| formula | space group | method | volume [Å³/atom] |
|---|---|---|---|
| ZrPd4Au7 | P-1 | r²SCAN | 16.9 |
| Nb<sub>2</sub>CuSn | No. 123 | r²SCAN | 17.1 |
| ordered LaHf<sub>0.5</sub>Zr<sub>0.5</sub>P<sub>2</sub> | No. 10 | r²SCAN | 22.3 |
| C<sub>12</sub>H<sub>30</sub>N<sub>2</sub>O<sub>7</sub> | No. 146 | r2SCAN+rVV10 | 7.3 |
| NiCo<sub>2</sub>O<sub>6</sub> | No. 12 | r2SCAN+U+rVV10 | 9.8 |
| BaPdZnSi<sub>2</sub> | No. 119 | r²SCAN | 20.0 |
| Zr<sub>4</sub>CuC<sub>2</sub>N | No. 166 | r²SCAN | 14.2 |
| BaTi<sub>2</sub>Nb<sub>2</sub>O<sub>6</sub> | No. 123 | r2SCAN+U | 12.6 |
| trigonal sodium europium gadolinium hydride (NaEuGdH6) | No. 143 | r²SCAN | 12.2 |
| Zr<sub>2</sub>CoRhSb<sub>2</sub> | No. 6 | r²SCAN | 19.7 |
| Mg2MnIn3S8 | C2/m | r²SCAN | 21.8 |
| CsRhPuS3 | P21/m | r2SCAN+rVV10 | 27.6 |
| C<sub>7</sub>H<sub>4</sub>AsF<sub>7</sub>N<sub>4</sub>S<sub>3</sub> | No. 2 | r2SCAN+rVV10 | 12.4 |
| Ba4Cu3O6Se | Im-3m | r²SCAN | 17.2 |
| SrIrGa2 | Pmmn | r²SCAN | 21.7 |
| Ta<sub>5</sub>W | No. 12 | r²SCAN | 17.6 |
| Rb<sub>3</sub>NaMn<sub>2</sub>Br<sub>9</sub> | No. 164 | r2SCAN+U+rVV10 | 30.5 |
| La<sub>6</sub>RhIr | No. 163 | r²SCAN | 35.4 |
| Mn<sub>6</sub>O<sub>5</sub>F<sub>7</sub> | No. 1 | r2SCAN+U | 11.3 |
| Cu2MgTe3 | P21/m | r2SCAN+rVV10 | 24.7 |
| RaSr<sub>2</sub>As<sub>2</sub> | No. 164 | r2SCAN+rVV10 | 37.3 |
| Ni3Pt2Ga8 | Cmmm | r²SCAN | 15.1 |
| RbLiNpO<sub>3</sub> | No. 63 | r2SCAN+U | 16.4 |
| uranium rhodium germanide (URhGe) | No. 62 | r²SCAN | 19.0 |